Compound & Symmetry & Case & Method & Density of states within about 0.4 eV of the Fermi level [states/eV per atom] \\
\hline
Hf2Zr3VN6 & C2 & uniaxial strain ∥ [010]: +3%, transverse dimensions constant & PBE & 0.375 \\
Mo3Nb3CN5 & P4mm & keeping the Ta3Nb3CN5 lattice & rev-vdW-DF2 & 0.489 \\